First-principles data

Formula; Space group; Case; Theory; Remark; Result
ferropseudobrookite (ferrous dititanate); -; (001) face, film thickness 15.0 Å; HISS; -; ionization potential 5.80 eV
tetragonal V₂Sn; I4/mmm, tetragonal; (100) face, film thickness 6.5 Å; r²SCAN; -; work function 3.83 eV
orthorhombic Sc₂LiAgSe₄; Ima2, orthorhombic; -; GGA-PBEsol; -; "hole mass (harmonic mean over directions) 0.498 m_e; energy of mixing from ScAgSe2 and ScLiSe2 in the P-421m structure 1.084 meV/atom"
Bi2O2Se; I4/mmm; Ge substituting for O, 1 in 10; r²SCAN; -; "lattice constant a 4.025 Å; lattice constant c 12.40 Å; mean distance from the doped site to its 4 nearest neighbours 2.748 Å; change in volume per atom 7.916 %"
hexagonal Hf₃N; P6₃22, hexagonal; (112̄0) face, film thickness 13.8 Å; GGA-PBEsol; -; surface energy 2.78 J/m2
monoclinic HfZrVS₆; Cm, monoclinic; sheet, 1L nanosheet; rVV10; -; work function 6.07 eV
Ga3Al4P7; R3; neutral Ga vacancy, 28-atom cell; GGA-PBEsol; doubtful: the moment doesn't fit the electron count, so bands are partly filled on this k-mesh; "net spin moment of the cell 1.222 μB; largest spin moment on one atom 0.259 μB"
TaW4Al6; Amm2; -; r²SCAN; -; calculated band gap 0.00 eV